Simulation summary

GGA-PBEsol predicts that SrHe₂TiF₆ (Fm3̄m, cubic) has a compression modulus of 54 GPa.

rVV10 gives SnO (Pmn2₁, orthorhombic) (+1% equibiaxial strain in (001)) a calculated bandgap energy of 1.48 eV. Measurements on unstrained SnO (P4/nmm) find a band gap of 0.7 eV.

HSE predicts that Gd₄Pd₃PtBi₄ (P4̄3m, cubic) has a density of states within about 0.4 eV of the Fermi energy of 0.038 states/eV per atom, a spin polarisation in the vicinity of the Fermi level of 14.50 % and a maximum local spin moment of 7.080 μB.

r²SCAN predicts that RbSnScF₆ (P1, triclinic) (remark: doubtful) has a static relative permittivity of 11.8.

AM05 gives Mg₂Sn₃PbAs₄ (Pm, monoclinic) (remark: doubtful: it includes the strain energy of another functional's geometry) a mixing enthalpy with respect to R3̄m MgSn₂As₂ and R3̄m MgPb₂As₂ of 4.743 meV atom⁻¹.

HSE06+D3(BJ) predicts that SO3 (P21/c) has a calculated bandgap energy of 7.77 eV.

r²SCAN predicts that AlB3P2As2 (Cmm2) (on the lattice of AlB3P2Sb2) (remark: without LO-TO splitting) has a highest-frequency Γ mode without LO–TO splitting of 600 cm-1.

r²SCAN+rVV10 predicts that AgNi₂AlO₄ (I4̄2m, tetragonal) (+2.4% biaxial strain parallel to (110), zero out-of-plane strain) has a magnetization M of 0.50 Bohr magnetons per atom.